Task: estimate the DFT-PBEsol result for a Bi substitutional on P in Nb$_{5}$B$_{2}$P [Fmmm, #69] (site fraction 1/4).
Answer: ΔE$_{sub}$ 4.41 eV

Task: estimate the DD-r²SCANH+SOC result for a neutral vacant Te site (site 1 of 4) in Ge$_{8}$SSe$_{3}$Te$_{4}$ [Pm, #6] (calculated in a cell of 32 atoms).
Answer: calculated largest gap near E$_{F}$ 0.547 eV and calculated energy separation between the highest filled and lowest empty states 0.547 eV

Task: estimate the DFT-HSE06 result for a (001)-oriented lutetium scandate surface [Pnma, #62] (10.6 Å thick).
Answer: electron affinity χ 1.82 eV

Task: estimate the vdW-DF-C09 result for a (001)-oriented InLiSi$_{2}$O$_{6}$ pyroxene surface (7.6 Å thick).
Answer: electron affinity χ 4.61 eV

Q: What does DFT-PBEsol give for Bi$_{3}$Pt$_{2}$Mg$_{8}$ [Cmmm, #65]?
A: The density of states within about 0.4 eV of the Fermi energy is 0.336 states/eV per atom, the G$_{VRH}$ is 21.29 GPa, the Young's modulus (Voigt–Reuss–Hill average) is 55.71 GPa, the Poisson's ratio (Voigt–Reuss–Hill average) is 0.308, the polycrystalline longitudinal sound velocity is 3.408 km/s and the polycrystalline shear wave velocity is 1.795 km/s.

Task: estimate the TASK result for InGaPAs [P2221].
Answer: calculated energy band gap 1.45 eV

Q: What does DFT-r2SCAN give for a Pb substitutional on Mo (next to 2 V and 6 W) in Mo$_{6}$W$_{5}$V [Immm, #71] (site fraction 1/12)?
A: The ΔE$_{sub}$ is 3.06 eV.

Task: estimate the DFT-r2SCAN result for a Sb substitutional on Si in Zr$_{5}$Si$_{3}$ [P-31m, #162] (site fraction 1/18).
Answer: ΔE$_{sub}$ 0.35 eV

Task: estimate the PBEsol+D3 result for a neutral vacant Zn site (site 5 of 6) in Zn$_{6}$MgO$_{7}$ [R3m, #160] (calculated in a cell of 42 atoms).
Answer: net μ$_{spin}$ per cell 1.948 μ_B and maximum atom-resolved spin moment 0.383 μ_B

Task: estimate the r²SCAN+D4 result for a (100)-oriented HgCd$_{2}$S$_{2}$Te surface [I-4m2, #119] (6.5 Å thick).
Answer: surface energy σ 0.41 J m⁻²

Task: estimate the DFT-r2SCAN result for a (110)-oriented CuNi$_{3}$Fe$_{2}$ surface [P4/mmm, #123] (7.0 Å thick).
Answer: density of states within about 0.2 eV of the Fermi energy 0.778 states/eV per atom, electron spin polarization in an energy window around E$_{F}$ -68.15 % and maximum atom-resolved spin moment 3.300 μ_B

Q: What does DFT-r2SCAN give for an As substitutional on Te in Hg$_{3}$Te$_{2}$Cl$_{2}$ [I2$_{1}$3, #199] (site fraction 1/8)?
A: The net μ$_{spin}$ per cell is 1 μ_B and the maximum atom-resolved spin moment is 0.309 μ_B.

Q: What does DFT-r2SCAN give for Sn2STe [Pmc21]?
A: The formation energy from the elements is -0.35 eV atom⁻¹.

Q: What does DFT-r2SCAN give for a (110)-oriented Pd$_{2}$ZrSr surface [P4/mmm, #123] (4.8 Å thick) (remark: doubtful)?
A: The density of states within about 0.2 eV of the Fermi energy is 0.675 states/eV per atom.

Q: What does r²SCAN+rVV10 give for neutral antisite Sc on the Mg sublattice in Ni$_{3}$Sc$_{3}$Mg$_{2}$ [P6$_{3}$/mcm, #193] (32 atoms per supercell, pure elements as reference)?
A: The formation energy E$_{f}$ is -0.21 eV.

Q: What does DFT-PBEsol give for a (100)-oriented AlNiCoRu surface [I-4m2, #119] (7.2 Å thick)?
A: The density of states within about 0.2 eV of the Fermi energy is 1.291 states/eV per atom, the electron spin polarization in an energy window around E$_{F}$ is -36.42 % and the maximum atom-resolved spin moment is 1.431 μ_B.

Task: estimate the rVV10 result for MgMn2O8 [P-3m1].
Answer: wavenumber of the lowest-lying optical phonon at the Brillouin zone centre (negative if imaginary) -43.71 cm⁻¹

Q: What does BEEF-vdW give for Sn substituting for Co in CoPt3 [Pm-3m] (1 in 8) (remark: doubtful: it includes the strain energy of another functional's geometry)?
A: The ΔE$_{sub}$ is -0.77 eV.

Task: estimate the DFT-PBEsol result for a Lu substitutional on Hf in TiHfF$_{6}$ [Fm-3m, #225] (site fraction 1/4) (remark: doubtful).
Answer: relative change in volume per atom 0.562 %

Task: estimate the MACE-MPA-0 (machine-learned potential) result for Ga$_{2}$AsSb [C2/m, #12].
Answer: V/N 21.4 Å3/atom

Task: estimate the DFT-PBEsol result for a Ta substitutional on Sn in fluorite-type Sn$_{2}$Pt [Fm-3m, #225] (site fraction 1/16) (remark: doubtful).
Answer: ΔE$_{sub}$ 0.55 eV

Q: What does HISS+SOC give for a sheet of Bi5SbS4Te5 [Cm] (1 layer)?
A: The valence band maximum below the vacuum level is 6.17 eV.

Q: What does PET-OMAD-S (machine-learned potential) give for Ba$_{6}$As$_{4}$BiSb [P31m, #157]?
A: The V/N is 37.5 Å3/atom.

Q: What does r²SCAN+rVV10 give for IrCa$_{4}$ [Pm-3m, #221]?
A: The density of states within about 0.4 eV of the Fermi energy is 0.606 states/eV per atom.